DFT results

Zr2PtNiGe2 [P-4m2]; r2SCAN+rVV10; electron band mass: 0.75 m0
Mo3WTe8 [Pmm2, no. 25], uniaxially strained by -1% along [001]; optB88-vdW (remark: doubtful); electron band mass: 0.49 m0
PbFCl-type SrFCl, biaxial ε_∥ = -1.2%, (001) plane; GGA-PBEsol; electron band mass: 0.54 m0
Ta2Zn2O7 [Fd-3m, no. 227]; DFT-LDA; electron band mass: 0.27 m0
Ti2ZrPb3O9 [Cmm2, no. 35], shear strain of +4.5% between the [010] and [100] directions; r2SCAN+rVV10 (remark: doubtful); electron band mass: 1.22 m0
cubic perovskite HfSrO3; GGA-PBE; electron band mass: 0.49 m0
ScBiAl2O6 [R3], -1.6% uniaxial strain along [1-100]; GGA-PBE; electron band mass: 0.64 m0
TiZrHf2S8 [P2/m, no. 10], shear strain of +3.38% between the [010] and [001] directions; PBE+D3(BJ) (remark: doubtful); electron band mass: 0.57 m0
W3S5Se, sheet, +2.25% uniaxial strain along a shortest lattice vector, other dimensions held; r²SCAN; electron band mass: 0.29 m0
SnTiSr2O6 [Pmm2, no. 25], under 2.5 GPa pressure; DFT-LDA (remark: doubtful); electron band mass: 0.96 m0
Nb2LiKO6 [R3m, no. 160], biaxial ε_∥ = +0.8%, (0001) plane; GGA-PBE; electron band mass: 1.76 m0
Sn2GeSiO8 [Pm], -0.75% biaxial strain in the (001) plane; revTPSS; electron band mass: 0.24 m0
defect chalcopyrite Al2CdS4; SCAN; electron band mass: 0.29 m0
Ga4NP3 [P-4m2, no. 115], shear strain of +6.75% between the [100] and [001] directions; revPBE+D3(BJ); electron band mass: 0.10 m0
SnPbBr6 [R3, no. 146]; r2SCAN+D3(BJ); electron band mass: 1.23 m0
CuAg3S2 [Ibam, no. 72]; PBE+D3(BJ); electron band mass: 0.24 m0
MgZnPI [P3m1]; PBE+D3; electron band mass: 0.21 m0
SnSi4C5 [R3m, no. 160]; GFN1-xTB (tight binding); electron band mass: 0.60 m0
Al5GaN6 [R32, no. 155]; GGA-PBE; electron band mass: 0.29 m0
WZrO5 [I4mm, no. 107]; GGA-PBEsol (remark: doubtful); electron band mass: 0.40 m0
SnF4 [I4/mmm, no. 139], biaxial ε_∥ = -1.6%, (001) plane; SCAN; electron band mass: 0.55 m0
AlCl3, two-dimensional (2D) nanosheet, +2% in-plane biaxial strain; r²SCAN (remark: doubtful); electron band mass: 1.67 m0
Al4SbAs3 [P-43m]; GGA-PBE; electron band mass: 0.13 m0
ZnGaInO4 [R3m, no. 160], biaxial ε_∥ = +1.6%, (0001) plane; GGA-PBE; electron band mass: 0.18 m0 [expt.: unstrained ZnGaInO4 (amorphous): electron mass 0.34 m_e]
HfZr2TiO8 [I-42m]; GGA-PBEsol; electron band mass: 2.89 m0
ZrO2 [C2/m, no. 12]; PBEsol+U; electron band mass: 2.30 m0
tetragonal PbTiO3 [P4mm], -1% biaxial strain in the (110) plane; GGA-PBE (remark: doubtful: it relaxed to a cell whose proportions differ from the given one's by over 8%); electron band mass: 0.94 m0
spinel Si3N4; r²SCAN; electron band mass: 0.38 m0 [expt.: Si3N4 (amorphous): electron mass 0.5 m_e (film, approximate value)]
GaSc4N5 [R-3m, no. 166]; SCAN; electron band mass: 0.34 m0
Ge3Cl8 [P2_1/c, no. 14], uniaxially strained by -1.6% along [010]; DFT-LDA (remark: doubtful); electron band mass: 1.68 m0
SnHfCl8 [P2, no. 3], uniaxially strained by -3% along [100]; PBE+D3(BJ) (remark: doubtful); electron band mass: 3.21 m0
SnCdO2 [P4mm]; PBE+D3(BJ); electron band mass: 0.37 m0